Simulation summary

Crystal & Symmetry & Case & Theory & Remark & Result \\
\hline
bare Mo(110) & - & ordered monolayer of the thiol C11H24OS (R-SH → RS* + ½ H2, R = 11-hydroxyundecyl), 3.58 molecules per nm², 1 per cell & rev-vdW-DF2 & this kind of calculation missed its lab check; such tilts were far too large & chain tilt angle from the surface normal 50 degrees \\
V_O + N near the interface of a-HfO₂ on a-In₂O₃ & - & d_int = 1.0 Å (in a-HfO₂, from interface #1) & DFT-HSE06 & one site in one model & net magnetic moment (spin only) in charge state +2 1 Bohr magnetons; shortest interatomic distance from the N atom to a bonded neighbour, O, charge state +2 1.325 Å; atomic charge of N in the intrinsic atomic orbital basis, charge state +2 -0.36 e; maximum on-site spin moment from Hirshfeld partitioning, on N, charge state +2 0.51 Bohr magnetons \\
indium-doped tetragonal Hf₀.₅Zr₀.₅O₂ (space group P42/nmc) with In on 18.8% of its cation sites and compensating vacancies on 4.69% of its O sites & - & cell and ions relaxed to zero stress, single Hf₁₃Zr₁₃In₆O₆₁ SQS cell & DFT-PBEsol & the same calculation in r2SCAN+rVV10 missed its lab check; the polar phase is strongly distorted; a more distorted form of the stress-free polar phase is lower; the tetragonal cell is distorted, and is tetragonal only on average; nearer to cubic than to tetragonal & energy difference from the polar Pca2_1 phase, E − E(Pca2_1) -42.7 meV per formula unit \\
α-cristobalite SiO₂(101) (Si-H coverage 4.9 nm⁻²) & - & reaction Si-H* + HfCl4 → Si-Cl* + HfHCl3, 1.63 nm² periodic slab, gas held at 10 Pa & transition-state theory on r²SCAN+rVV10 & this method missed its lab check on sticking probabilities & log₁₀ of the net reaction rate per surface site (s⁻¹) at 150 °C, side reactions ignored -9.1; log₁₀ of the net reaction rate per surface site (s⁻¹) at 250 °C, side reactions ignored -7.5; log₁₀ of the net reaction rate per surface site (s⁻¹) at 350 °C, side reactions ignored -6.3; log₁₀ of the net reaction rate per surface site (s⁻¹) at 450 °C, side reactions ignored -5.5 \\
adsorbed Si₅H₁₂ on hydroxylated alpha-Al₂O₃(0001), 15.3 bridging OH/nm² & - & adsorbed as the whole molecule, 0.73 per square nanometre & r²SCAN+rVV10 & - & VL shift upon adsorption 0.17 eV \\
Co_i in a-SiN:H ([H] = 20 at.%) & - & total charge 0, sample mean over the set of cells & r²SCAN+rVV10 on r²SCAN geometries & not checked against measurements; the glass is a bond-switching model & migration energy barrier to a distance of 10 Å, referenced to the lowest site 2.29 eV \\
SiBr₂N(CH₃)₂* → SiBrN(CH₃)₂* + Br* on the Si-terminated Mo₃Si(110) surface & - & - & harmonic transition-state theory on RPBE//rev-vdW-DF2 & no saddle was found on the path & log10 of the forward rate coefficient in s⁻¹ at 200 °C 13.0; log10 of the forward rate coefficient in s⁻¹ at 300 °C 13.1; log10 of the forward rate coefficient in s⁻¹ at 400 °C 13.1; lg(k_rev/s⁻¹) at 300 °C, site-normalised, unit coverages 11.3 \\
Σ99 (557)[1-10] symmetric tilt grain boundary in rock-salt MgO & - & - & DFT-HSE06 & not checked against measurements & γGB 2.334 J/m^2 \\
gas-phase ion-pair formation e⁻ + IrMeF → IrF⁻ + CH3⁺ + e⁻ & - & - & B2GP-PLYP-D3(BJ)//ωB97X-D3(BJ) & not checked against measurements; a ground state's spin is unsure & thermochemical reaction threshold ΔE(0 K) 10.88 eV \\
Al(CH₃)/Rh(211) & - & cell cross-section 1.07 nm^2 & optB88-vdW//rev-vdW-DF2 & not checked against measurements; at best metastable in rev-vdW-DF2; a forced packing, past saturation & ΔEf per adsorbate at 12.2 nm^-2 vs. Al(s), CH₄(g), H₂(g), mean -0.96 eV \\
the reaction SiClI2* → SiClI* + I* on Si-terminated NiSi2(111) & - & - & optB88-vdW//rev-vdW-DF2 & the same calculation in rev-vdW-DF2 missed its lab check & activation energy from the adsorbed reactant 0.51 eV \\
rhombohedral LaAlO3 & R-3c & vacancy of O next to a vacancy of O, in its lowest form at each charge & DD-r²SCAN & rough, as the host's stress is far from linear; not checked against measurements & linear pressure coefficient of ε(+1/0) − E_VBM -6 meV/GPa; pressure coefficient of EC − ε(+1/0) -3 meV/GPa \\
Br⁻ production by DEA to gas-phase GeBrI with GeI as the neutral fragment & - & - & r²SCAN-D4//ωB97X-D3(BJ) & not checked against measurements & thermochemical reaction threshold ΔE(0 K) 0.11 eV \\
F on O's site in amorphous InGaZnO4 & - & at an O site originally bonded to Ga at 1.89 Å, Zn at 2.02 Å, In at 2.18 Å & DFT-r2SCAN & a learned potential made the glass; not checked against measurements; one site in one model & O-vacancy filling reaction energy vs. ½F₂ (q_empty = 0, q_filled = +1, EF at CBM, favorable below zero) -5.52 eV; O-vacancy filling reaction energy vs. ½F₂ (q_empty = +2, q_filled = +1, EF at CBM, favorable below zero) -4.91 eV \\
amorphous indium gallium zinc oxide with an atomic ratio of In:Ga:Zn = 3:1:2 & - & O atom (bonded to 1 In, 1 Ga and 1 Zn; 3.77 Å from the defect) at interstitial H (charge +1; as a hydroxyl; nearest metals In at 2.6 Å, In at 2.7 Å, In at 2.8 Å, Ga at 2.8 Å and In at 2.9 Å) & HSE06 on r²SCAN geometries & such values missed their lab check; a learned potential made the glass & ¹⁷O quadrupole coupling constant (C_Q) 4.67 MHz \\
ordered Hf₀.₅Zr₀.₅O₂ & No. 7 & substitutional carbon on the oxygen site (C_O), ordered phase of the alloy, minimum-energy defect configuration at each q & DFT-HSE06 & not checked against measurements & variation in defect formation energy with Fermi level at the top of the valence band, charge state +2, isotropic volume change of -1.5% 101 meV; variation in defect formation energy with Fermi level at the top of the valence band, charge state +2, isotropic volume change of +1.5% -121 meV; formation energy at -2% (001) biaxial strain relative to the unstrained crystal, charge state +2, Fermi level at the valence band maximum 17 meV; formation energy relative to the unstrained crystal at -1% strain under [100] uniaxial stress, charge +2, Fermi energy at the valence band edge -9 meV; formation energy relative to the unstrained crystal at +1% strain under [100] uniaxial stress, charge +2, Fermi energy at the valence band edge -4 meV \\